First-principles data

CHCCCHCCO* fragmentation step giving CHCCCHC* + CO* on an Ir(100) slab; optB88-vdW//rev-vdW-DF2 (remark: the same calculation in rev-vdW-DF2 missed its lab check); activation barrier from the adsorbed reactant: 0.56 eV
the reaction Ru(Me-amd)2(CO)2* → Ru(Me-amd)2(CO)* + CO* on Ru(10-15) precovered with 5.9 Al per nm², 1.69 nm² cell, Me-amd: N,N'-dimethylacetamidinate; rev-vdW-DF2 (remark: this method missed its lab check on clean surfaces' barriers; only an estimate, as no saddle converged; further bonds break past the saddle); activation barrier from the adsorbed reactant: 0.40 eV; energy of the transition state relative to the gas-phase reactant: -3.77 eV